RuAl (Pm-3m, no. 221), substitutional Pd on the Al sublattice at an anti-phase boundary on (110), with a shift of 1/2[1-11], after sliding sideways from the ideal structure
functional: RPBE on r²SCAN geometries
remark: not checked against measurements
ΔE_seg (site adjacent to the fault plane, nearest position, negative = segregation favored): -0.476 eV

InP (F-43m, no. 216), substitutional Zr on the In sublattice at an anti-phase boundary on (110), after sliding sideways from the ideal structure, charge +1
functional: r²SCAN
remark: not checked against measurements; the reference site may not be converged
ΔE_seg (site adjacent to the fault plane, nearest position, negative = segregation favored): 0.861 eV
segregation energy at the lowest-energy site near the fault (negative = bound): -0.025 eV

Au (Fm-3m, no. 225), iron replacing gold at the intrinsic stacking fault on the (111) plane
functional: r²SCAN
remark: not checked against measurements; an electronic state is unsure
ΔE_seg (site adjacent to the fault plane, nearest position, negative = segregation favored): 0.046 eV
segregation energy at the lowest-energy site near the fault (negative = bound): 0.004 eV

Si_Co antisite 0.1 Å below the Co/Si-terminated CoSi(100) surface
functional: BEEF-vdW on rescaled rev-vdW-DF2 geometries
remark: the same calculation in rev-vdW-DF2 missed its lab check on pure metals; run without spin, though it may be magnetic
segregation energy relative to the equivalent site 4.3 Å below the surface (negative if this site is favored): -1.95 eV